{"formula": "monoclinic zirconium dioxide", "case": "V_O–Cl_O center, charge 0, spin 1/2, on the O site with 3 Zr at a mean 2.09 Å and the O site with 3 Zr at a mean 2.09 Å, about C1 symmetry, nucleus: Zr with 7 O at 2.06 to 2.25 Å, 3.36 Å from the atom with the most spin", "xc": "DD-PBE0 on HSE06 geometries", "remark": "hardly checked against measurements for such a metal; much of the isotropic part may be the PAW potential's error; the isotropic part is numerically unsure by about 3 MHz; the orbital term is left out, and may be large; the isotropic part lacks core polarization", "⁹¹Zr isotropic hyperfine coupling constant [MHz]": -4.73}